Q: What does r²SCAN give for MgPtO$_3$ (space group #161) (temperature: 500, grain: 100)?
A: The maximum directional lattice thermal conductivity at 500 K from the Boltzmann transport equation with r2SCAN is 23.10 W/m·K, the directionally averaged lattice thermal conductivity κ$_l$ at 500 K for a monoisotopic composition (Peierls–Boltzmann equation, r2SCAN) is 20.32 W/m·K, the fractional four-phonon contribution to the inverse lifetime of heat-carrying phonons at 500 K from Boltzmann transport theory at the r2SCAN level is 4.8 %, the κ-weighted median phonon MFP (r2SCAN, BTE, 500 K) is 62.6 nm, the aa component of the lattice thermal conductivity tensor at 500 K (BTE with r2SCAN force constants) is 18.65 W/m·K and the r2SCAN lattice thermal conductivity κ$_L$ in the b direction at 500 K from the phonon Boltzmann equation is 18.65 W/m·K.